| formula | case | functional | remark | (0/-1) charge transition level above the VBM of Si0.75Ge0.25 [eV] |
|---|---|---|---|---|
| a Si dangling bond (backed by three O) with added S near the interface of SiO2 on Si0.75Ge0.25(001) strained to Si | 3.6 Å into the amorphous SiO2 from interface 2 | r²SCAN | one site in one model; one charge is only metastable; a lower structure may be missing; the same calculation in HSE06 missed its lab check | -0.18 |